Within r²SCAN molecular dynamics, the recoil ejection of SiCl from the surface of Si(100)-(2×1):H surface (one H per dimer atom) after substitution of Cl for H at 5.1 sites/nm² (kick along the outward normal to the group SiCl as a whole, which has 3 Si-Si bonds to the surface and whose Si lies 1.93 Å below the highest atom, 1.18 nm² cell at 0 K, one trajectory after a recoil of 9.554 eV) is found to have an outward z-displacement of SiCl at time 121.74 fs of 3.51 Å and an outward z-displacement of SiCl at time 161.34 fs of 4.02 Å.